Calculated properties

With HSE, we obtain for Mg on the B site in h-boron nitride (at the measured lattice, charge +1, spin 1, about C3v symmetry, nucleus: B with 3 N at 1.44 to 1.45 Å, 3.82 Å from the atom with the most spin, mean of 3 alike) (remark: in a test radical the isotropic part was over 25% off the all-electron value) a boron-11 hyperfine tensor eigenvalue closest to zero of -0.34 MHz, a ¹¹B principal hyperfine component A_2 (intermediate in magnitude) of -0.91 MHz, a boron-11 HFC principal value (largest in magnitude) of -1.28 MHz and a part of the ¹¹B hyperfine constant a_iso due to core-electron spin polarization of 0.12 MHz.